Computed values

Compound	Space group	Method	Result
triclinic LiAl(IO3)4	P-1, no. 2	r2SCAN+rVV10	shortest I–O distance 1.80 Å; shortest Al–O distance 1.89 Å; shortest Li–O distance 2.01 Å
Cs2Cu3SnF12	R-3m	DFT (r2SCAN)	shortest Cu–F distance 1.89 Å; shortest Sn–F distance 1.98 Å; shortest Cs–F distance 3.11 Å
cubic HfTiCoIr	F-43m, no. 216	DFT (r2SCAN)	shortest Hf–Co distance 2.73 Å; shortest Ti–Co distance 2.73 Å; shortest Ti–Ir distance 2.73 Å
Nb4BC2	Cmcm	DFT (r2SCAN)	shortest Nb–C distance 2.14 Å; shortest Nb–B distance 2.28 Å
orthorhombic CaCuO2	Cmmm, no. 65	r2SCAN+U	shortest Cu–O distance 1.87 Å; shortest Ca–O distance 2.32 Å
cubic Co2MoGa	Fm-3m, no. 225	DFT (r2SCAN)	shortest Co–Ga distance 2.54 Å; shortest Co–Mo distance 2.54 Å
hexagonal LaPd6Ge4	P-6m2, no. 187	DFT (r2SCAN)	shortest Pd–Ge distance 2.49 Å; shortest La–Ge distance 3.18 Å
Zr4Cu2O	Fd-3m	DFT (r2SCAN)	shortest Zr–O distance 2.28 Å; shortest Zr–Cu distance 2.66 Å
tetragonal CaCuIn3	I4mm, no. 107	DFT (r2SCAN)	shortest Cu–In distance 2.53 Å; shortest Ca–Cu distance 3.37 Å
cubic Rb2PaWO6	Fm-3m, no. 225	DFT (r2SCAN)	shortest W–O distance 1.97 Å; shortest Pa–O distance 2.21 Å; shortest Rb–O distance 2.96 Å
Ca3Ni8Ga	R3m	DFT (r2SCAN)	shortest Ni–Ni distance 2.40 Å; shortest Ni–Ga distance 2.77 Å; shortest Ca–Ni distance 2.78 Å
rhombohedral ZnMnS2	R3m, no. 160	DFT (r2SCAN)	shortest Zn–S distance 2.34 Å; shortest Mn–S distance 2.38 Å
rhombohedral Li3SmS3	R-3, no. 148	DFT (r2SCAN)	shortest Li–S distance 2.44 Å; shortest Sm–S distance 2.79 Å
monoclinic Zr4CoNiBi2	Pm, no. 6	DFT (r2SCAN)	shortest Zr–Co distance 2.57 Å; shortest Zr–Ni distance 2.65 Å; shortest Ni–Bi distance 2.71 Å; shortest Co–Bi distance 2.75 Å
rhombohedral Pu2Ir3Zn	R-3m, no. 166	DFT (r2SCAN)	shortest Ir–Zn distance 2.58 Å; shortest Pu–Ir distance 2.99 Å
Eu2GdUO6	Fm-3m	r2SCAN+U	shortest U–O distance 2.13 Å; shortest Gd–O distance 2.23 Å; shortest Eu–O distance 3.08 Å
monoclinic La6Ag3Au	P2_1/m, no. 11	DFT (r2SCAN)	shortest La–Ag distance 3.01 Å; shortest La–Au distance 3.07 Å
rhombohedral Y2FeAl3	R-3m, no. 166	DFT (r2SCAN)	shortest Fe–Al distance 2.71 Å; shortest Y–Al distance 3.16 Å
orthorhombic Y2Ni5Zn5	Pmmm, no. 47	DFT (r2SCAN)	shortest Ni–Ni distance 2.44 Å; shortest Ni–Zn distance 2.46 Å; shortest Y–Ni distance 2.89 Å
monoclinic Ca2Os2O7	C2, no. 5	DFT (r2SCAN)	shortest Os–O distance 1.88 Å; shortest Ca–O distance 2.22 Å
LiMg2In3	Cmmm	DFT (r2SCAN)	shortest Li–In distance 3.08 Å; shortest Mg–In distance 3.11 Å
orthorhombic Ca2AuGa5	Cmcm, no. 63	DFT (r2SCAN)	shortest Au–Ga distance 2.52 Å; shortest Ga–Ga distance 2.56 Å; shortest Ca–Ga distance 3.06 Å; shortest Ca–Au distance 3.19 Å
monoclinic C4H9ClN2	C2/c, no. 15	r2SCAN+rVV10	shortest H–N distance 1.02 Å; shortest C–H distance 1.08 Å; shortest C–N distance 1.32 Å; shortest H–Cl distance 2.24 Å
hexagonal Zr3Pd2PtAl3	P-62m, no. 189	DFT (r2SCAN)	shortest Pt–Al distance 2.57 Å; shortest Pd–Al distance 2.70 Å; shortest Zr–Pd distance 2.83 Å